When AsH3 over Ir(111) partly covered by a (2×2) O adlayer of one-quarter monolayer in fcc threefold hollows (undissociated, 0.98 molecules/nm²) is calculated with r²SCAN+rVV10, the net Bader charge of the adsorbate is 0.42 e and the adsorption-induced work function change is -0.86 eV.

When the cyclic adsorbate cyclo[C(CCH2)CHCH(O)CHCHCH] on a Mo(111) slab is calculated with rev-vdW-DF2, the net Bader charge of the adsorbate is -1.99 e, the ΔΦ_ads at an area of 1.2 nm² per adsorbate is -0.22 eV and the top harmonic vibrational frequency of the adsorbed species is 3120 1/cm.

We ran rev-vdW-DF2 on adsorbed SiH3SiH2SiH2 on Si-terminated C54-TiSi2(111) and found that its net Bader charge of the adsorbate is -0.53 e, its ΔΦ_ads at an area of 1.36 nm² per adsorbate is -0.08 eV and its top harmonic vibrational frequency of the adsorbed species is 2128 1/cm.

When SO2 on clean Ru(0001) (undissociated, 0.99 molecules/nm²) is calculated with r²SCAN+rVV10, the net Bader charge of the adsorbate is -0.80 e and the adsorption-induced work function change is 0.18 eV.

We ran r²SCAN+rVV10 on Zr(NEtMe)4 adsorbed on bare CoSi2(111), ending in a Si-Co-Si trilayer (undissociated, 0.91 molecules/nm²) and found that its net Bader charge of the adsorbate is -0.76 e and its adsorption-induced work function change is -2.10 eV.

We ran r²SCAN+rVV10 on PhSH adsorbed on TiN(111), with a full layer of O in the places of the next N (undissociated, 1.08 molecules/nm²) (remark: an idealized termination) and found that its net Bader charge of the adsorbate is 0.10 e and its adsorption-induced work function change is -0.26 eV.

We ran r²SCAN+rVV10 on SiF2 on clean Si(100)-p(2×2) with buckled dimers (undissociated, 0.85 molecules/nm²) (remark: some Bader basins are ill defined) and found that its net Bader charge of the adsorbate is -0.07 e.

We ran rev-vdW-DF2 on CHCHCHCCHCHC* on Rh(211) and found that its net Bader charge of the adsorbate is -0.87 e, its ΔΦ_ads at an area of 1.07 nm² per adsorbate is -0.70 eV and its top harmonic vibrational frequency of the adsorbed species is 3026 1/cm.